RPBE//rev-vdW-DF2 predicts that the surface reaction CH3N(CH2)CHC(CH2)O(ads) + O(ads) → CH2N(CH2)CHC(CH2)O(ads) + OH(ads) on Cu(111) has an ETS − EIS, with the reactants adsorbed separately as the initial state of 0.62 eV.
harmonic transition-state theory on rev-vdW-DF2 predicts that CH3CHCH(ads) → CH3CCH(ads) + H(ads) on the Ru(10-15) surface (remark: this method missed its lab check on barriers) has a log10 of the forward rate constant in s⁻¹ at 200 °C of 12.2, a log10 of the forward rate constant in s⁻¹ at 300 °C of 12.4, a log10 of the forward rate constant in s⁻¹ at 400 °C of 12.5 and a lg(k_rev/s⁻¹) at 300 °C, site-normalised, unit coverages of 5.1.
scalar-relativistic r2SCAN predicts that an isolated pair of neutral Tc and Sn atoms (lowest electronic state found, positive if the Sn end is positive) has a μ at 1.4 Å separation of -0.95 D, a μ at 1.5 Å separation of 0.56 D, a μ at 1.6 Å separation of 0.26 D, a μ at 1.8 Å separation of -1.20 D, a μ at 2 Å separation of -1.64 D and a μ at 2.2 Å separation of -1.81 D.
r2SCAN + spin-orbit coupling predicts that cubic ZrP (r2SCAN-relaxed structure) has a ⟨vF⟩ of 8.66 ×10⁵ m/s.